Calculated properties

We ran ωB97M-V//ωB97X-D3(BJ) on the gas-phase dissociative ionization e⁻ + NiH(acac) → NiH + acac⁺ (rearranged) + 2 e⁻ (acac: acetylacetonato) (remark: not checked against measurements) and found that its 0 K thermochemical threshold energy is 11.73 eV.

We ran rev-vdW-DF2//r2SCAN+rVV10 on the removal of one surface atom as WO2(g) on tungsten (110) surface, bare before adsorption, with 14.2 × 10¹⁴ O atoms/cm² adsorbed (simulation cell with a 0.85 nm² cross-section parallel to the surface) (remark: not checked against measurements; an upper bound) and found that its E_rem, lowest value among the sites found, any ligands sourced from the surface is 9.06 eV.

We ran transition-state theory with Eckart tunneling on PBE0-D3(BJ)//ωB97X-D3(BJ) on gas-phase abstraction from VCl4 by atomic hydrogen to form VCl3 and HCl (remark: not checked against measurements) and found that its log10 k_HPL at 100 °C (k in cm³/molecule/s) is -10.7, its log10 k_HPL at 200 °C (k in cm³/molecule/s) is -10.5, its log10 k_HPL at 300 °C (k in cm³/molecule/s) is -10.4 and its log10 k_HPL at 400 °C (k in cm³/molecule/s) is -10.3.

We ran ωB97M-V/SMD//B3LYP-D4 on the second transition state in the aqueous cleavage of the Si-C bond of SiF3-CH3 (a cluster model of a low-k organosilicate) by F⁻ (4 further explicit waters, etchant at 1 mol/L, associative path; at this point: Si-O forms) and found that its Si-C Wiberg bond order (bond to the leaving group) is 0.76, its intrinsic atomic orbital partial charge on the central silicon atom is 1.93 e, its q_IAO(leaving C) is -0.94 e and its Wiberg bond order (WBO) of the forming silicon–oxygen bond is 0.11.

We ran HSE06 on a Si dangling bond (backed by three C) with added F near the interface of SiO2 on the polar faces of 4H-SiC (model 2) (0.8 Å into the 4H-SiC from interface 1, the Si face, (0001), of 4H-SiC against SiO2) (remark: one site in one model; shallow levels aren't counted; a lower structure may be missing) and found that its stable net charge throughout the forbidden gap of the 4H polytype of SiC is 0.00 e.

When F2 on the (101) face of low-cristobalite SiO2 bearing 4.9 single silanol groups per nm² (coverage 0.61 per nm², reacted: split into F (on Si) and OHF (with OH from the surface, unbound), 1 F-F bond opened) is calculated with rev-vdW-DF2//r2SCAN+rVV10 (remark: the same calculation in r2SCAN+rVV10 missed its lab check; other products may be lower), the reactive adsorption energy from the gas (negative if exothermic) is -2.09 eV.

When an O atom (bonded to 3 In and 1 Ga; 2.96 Å from the defect) at an O vacancy (charge +2; the missing O was bonded to 3 In and 1 Ga; nearest metals In at 2.1 Å, In at 2.5 Å, In at 2.5 Å, Ga at 2.8 Å and Ga at 3.7 Å) in amorphous indium gallium zinc oxide with an atomic ratio of In:Ga:Zn = 3:2:1 is calculated with LAK on r2SCAN geometries (remark: such values missed their lab check; a learned potential made the glass), the C_Q (e²qQ/h) of ¹⁷O is 2.44 MHz.

When Al on Ga's site next to Hf on In's site in InGaZnO4 [P2/m] (Ga and Zn ordered in rows, charge +1, on the In site with 6 O at 2.17 to 2.23 Å, atom: Hf with 7 O at 2.07 to 2.34 Å, part of the defect) is calculated with PBEsol ΔSCF on r2SCAN geometries (remark: such values missed their lab check, which had only other elements; the frozen core may make Hf's shifts 10 to 20% too large), the Hf 4f BE shift referenced to the hafnium-on-gallium defect with charge +1 is 0.36 eV.

When Zn⁺ production from gas-phase ZnO⁺ by loss of atomic oxygen is calculated with ωB97M-V//ωB97X-D3(BJ) (remark: not checked against measurements), the ΔE of dissociation at 0 K is 1.68 eV.

We ran ωB97M-V/C-PCM//B3LYP-D4 on cleavage of the Si–O bond in Si(CH3)2(OH)-OSi(OH)3, a molecular model of low-k organosilicate glass, by the F⁻ ion in water (3 extra explicit H2O, [etchant] = 1 M, direct route, no adduct) (remark: this method missed its lab check; the change with temperature is unreliable; a lower path may exist) and found that its log₁₀(k_TST/s⁻¹) per bond (80 °C, [etchant] = 1 M) is -3.9.

When an adlayer of atomic O on Si-terminated MnP-type RhSi(011) (axes b < a < c) (1.58 nm² of surface per periodic cell) is calculated with rev-vdW-DF2 (remark: lies above a mixture of thinner and denser layers in rev-vdW-DF2), the φ (coverage 2.5 nm⁻²) is 5.74 eV and the q_Bader per adsorbate (average, 2.5 nm⁻²) is -1.28 e.

We ran r2SCAN+rVV10 on a bilayer of WSSe (S-W-Se from the bottom) on WSSe (Se-W-S from the bottom) in AbA AbA stacking (stacking listed bottom to top, anions in uppercase) (remark: not checked against measurements) and found that its relative stacking energy (AbA BcB set to zero) is 71.72 meV per unit cell and its vertical separation between the closest atomic planes of neighboring layers is 3.718 Å.

We ran r2SCAN+rVV10 on hydroxylated MgO(111), with 13.1 bridging OH per nm², after replacing 13.1 OH per nm² by Cl (0.92 nm² cell) (remark: a rebuilt layer, which a real surface needn't reach) and found that its initial mean Bader charge of surface Mg later bonded to 1 added Cl is 1.75 e, its final-state mean Bader charge of surface magnesium bonded to 1 added Cl is 1.74 e, its initial mean bond distance to back-bonded O neighbors, intact bonds, for surface Mg that takes up 1 added Cl is 2.091 Å and its ⟨d(Mg–O)⟩ of the intact back bonds after modification for surface Mg bonded to 1 of the added Cl atoms is 2.061 Å.

When GaAs [F-43m] (biaxial tension, εxx = εyy, σzz = 0, z ⊥ (110)) is calculated with r2SCAN (remark: not checked against measurements), the first-peak true stress of the perfect crystal in biaxial tension is 12.6 GPa, the biaxial ε_eng at σ_peak is 16 % and the ratio of theoretical strength to biaxial modulus (σth/M) is 0.079.

When the etch step *Nb + *Cl → NbCl(g) (the Nb is an adatom, and takes Cl from the terrace) on Nb(110) with 0.8 Cl per nm² on its terrace (1.23 nm² cell) is calculated with transition-state theory on RPBE//r2SCAN+rVV10 (remark: not checked against measurements; its electronic state is in doubt; the products lie above the transition state; the saddle may be that of another motion), the log10 of the rate coefficient for barrier crossing in s⁻¹ at 25 °C is 6.5, the log10 of the rate coefficient for barrier crossing in s⁻¹ at 250 °C is 9.1 and the log10 of the rate coefficient for barrier crossing in s⁻¹ at 600 °C is 10.5.

When a free-standing (101) slab of polar orthorhombic (Pca21) ZrO2 with 4 cation layers (polar axis [001], adsorbed species: OH⁻ (positive face) and H⁺ (negative face), 1 each per 37 Å²) is calculated with one-shot HSE06 on r2SCAN+rVV10 orbitals and geometries (remark: not checked against measurements; sensitive to the arrangement of H; the k-mesh can miss a band edge), the ionization energy (IE) of the surface toward which the polarization points is 6.89 eV, the ionisation energy at the polarisation's negative face is 7.09 eV, the electron affinity χ of the positively poled surface is 1.57 eV, the P− surface electron affinity is 1.76 eV and the computed bandgap energy (counting any surface states) is 5.32 eV.

We ran PBE0-D3(BJ) on r2SCAN+rVV10 geometries on one N2 molecule in amorphous phase of Al2O3 (remark: not checked against measurements; a learned potential made the glass; for the intact gas, which may also react with the glass; in some cells a lower path may be missing, or the gas is partly an ion, which semilocal DFT favours, or one of the path's saddles is unconfirmed, so the barrier may be too low, or the gas only turns or shifts at the saddle) and found that its median permeation activation energy EP (5 cells, maximum along the most favorable pathway through the glass, measured from the free gas) is 5.23 eV and its median diffusion activation energy ED (5 cells, maximum along the most favourable pathway through the glass, measured from the most stable site) is 4.37 eV.

We ran rev-vdW-DF2//r2SCAN+rVV10 on SiH3 adsorbed on the fluorinated m-HfO2(-111) surface with a surface F density of 18.3 nm⁻² (non-dissociative adsorption, θ = 0.76 nm⁻²) (remark: not checked against measurements; the surface is metastable, as it has a lower form; a bond of the surface opens) and found that its adsorption energy (negative if bound) is -1.00 eV.

We ran transition-state theory on HSE06-D3(BJ)//r2SCAN+rVV10 on the reaction H* + H* → H2(g) (recombinative desorption) with one atom from each of two neighbouring top atoms that aren't dimerised (GeH-H and GeH-H) on H-passivated Si(001)-(2×1) (cell cross-section 2.36 nm² parallel to the surface) (remark: r2SCAN+rVV10 missed its lab check on barriers; a lower path may exist) and found that its log10 of the rate coefficient for crossing the barrier, in s⁻¹, at 400 °C is -0.5, its log10 of the rate coefficient for crossing the barrier, in s⁻¹, at 600 °C is 3.2, its log10 of the rate coefficient for crossing the barrier, in s⁻¹, at 800 °C is 5.5 and its log10 of the rate coefficient for crossing the barrier, in s⁻¹, at 1000 °C is 7.2.

We ran PBEsol on r2SCAN geometries on an excess Mo atom in non-crystalline In2O3 (EF = E_CBM − Eg/2) (remark: not checked against measurements; a learned potential made the glass; the cell was lower at charge +5, which isn't counted) and found that its energetically favoured charge state is 6 e.

We ran LDA on t-Hf0.5Zr0.5O2:Y (P42/nmc) with 6.25% Y on the cation sublattice and 1.56% charge-compensating V_O on the O sublattice (lattice-matched to the polar phase's (111) plane under +1% biaxial strain, own minimum-energy orientation, cation disorder from a single Hf15Zr15Y2O63 SQS) (remark: not checked against measurements; the tetragonal cell is distorted, and is tetragonal only on average) and found that its computed bandgap energy (counting any defect levels) is 4.16 eV.

We ran ωB97M-V/C-PCM//B3LYP-D4 on Si-H bond cleavage in Si(GeH3)(OH)2-H (SiGe cluster model) by aqueous OH⁻ (3 added explicit waters, c(etchant) = 1 mol/L, associative path instead of the lowest path located) (remark: this method missed its lab check) and found that its maximum Gibbs energy rise from the reactants or any minimum to a later transition state at 25 °C is 45.2 kJ mol⁻¹.

We ran r2SCAN+rVV10 on rescaled r2SCAN geometries on a B_i center in AlCo [Pm-3m] (p(B2H6) = p(H2) = 1 bar, assuming no compound formation) (remark: not checked against measurements; run without spin, though r2SCAN would give the crystal moments) and found that its log10 of the boron solubility (atoms per host atom) at 100 °C is -40.0, its log10 of the boron solubility (atoms per host atom) at 400 °C is -19.9 and its log10 of the boron solubility (atoms per host atom) at 800 °C is -10.5.

We ran r2SCAN ΔSCF on r2SCAN+rVV10 geometries on a C atom (bonded to 3 H and N; one of 4 alike) of intact adsorbed SiH2(NMe2)2 on bare CoSi2(111), ending in a Si-Co-Si trilayer (coverage 0.91 per nm²) (remark: not checked against measurements; partly dissociated, with a bond stretched by over 18%) and found that its core-level C 1s binding-energy shift (relative to C bonded to 3 H and N in gaseous SiH2(NMe2)2, after adding the adsorbate-free surface's work function) is -0.72 eV, its initial-state part of the C 1s shift (relative to C bonded to 3 H and N in gaseous SiH2(NMe2)2, after adding the adsorbate-free surface's work function) is 1.44 eV and its final-state (screening) part of the C 1s shift (relative to C bonded to 3 H and N in gaseous SiH2(NMe2)2, after adding the adsorbate-free surface's work function) is -2.16 eV.

When the asymmetric 34.3° tilt grain boundary about [110], (-6 6 5)/(1 -1 -3) in bcc Mo is calculated with PBEsol (remark: not checked against measurements), the grain boundary energy (γgb) is 2.15 J/m².

When the gas-phase dissociative ionization e⁻ + Sb(CF3) → Sb + CF3⁺ + 2 e⁻ is calculated with r2SCAN-D4//ωB97X-D3(BJ) (remark: not checked against measurements), the 0 K thermochemical threshold energy is 11.08 eV.

We ran a collision-limit estimate on CCSD(T)//PBE0-D3(BJ) on the gas-phase reaction [GaH2(SMe)]2 → 2 GaH2(SMe) (remark: not checked against measurements) and found that its log₁₀ of the upper-bound high-pressure-limit rate coefficient in s⁻¹ at 200 °C is 3.1, its log₁₀ of the upper-bound high-pressure-limit rate coefficient in s⁻¹ at 300 °C is 5.8 and its log₁₀ of the upper-bound high-pressure-limit rate coefficient in s⁻¹ at 400 °C is 7.8.

When an adlayer of acac on the Al/Sc-terminated Al3Sc(111) surface (1.16 nm² cell, acac: acetylacetonate) is calculated with rev-vdW-DF2 (remark: not checked against measurements; at best metastable in rev-vdW-DF2; a forced packing, past saturation), the average formation energy ΔE_form per adsorbed species at 5.2 adsorbates/nm², with gaseous CH4, H2O and H2 as references is 4.70 eV.

We ran r2SCAN on an O atom (bonded to 1 In and 2 Ga at 1.80 to 2.05 Å) in amorphous oxide of In and Ga in the atomic ratio 1:1 (sample 1, generated by quenching, no defect introduced) (remark: such values missed their lab check; a learned potential made the glass) and found that its C_Q (e²qQ/h) of ¹⁷O is 5.73 MHz and its ηQ is 0.54.

We ran RPBE on rescaled r2SCAN geometries on a free-standing 0.63 nm thick (110) film of RhAl [Pm-3m] (3 atomic layers, with 8 Cl atoms/nm² adsorbed in an ordered layer on the top face) and found that its density of states at the Fermi energy per conductor atom is 0.401 states/(eV atom).

When the unimolecular decomposition of the free AlH2Br cation to Br + AlH2⁺ is calculated with ωB97M-V//ωB97X-D3(BJ) (remark: not checked against measurements), the ΔE of dissociation at 0 K is 1.02 eV.

We ran RPBE//rev-vdW-DF2 on SiH3F(ads) on CoSi(100) with Co/Si termination (remark: the same calculation in rev-vdW-DF2 missed its lab check; some starts fell apart, so it may be short-lived) and found that its adsorption energy E_ads (negative = bound) is -0.62 eV and its formation energy referenced to gas-phase HF, SiH4 and H2 is -1.60 eV.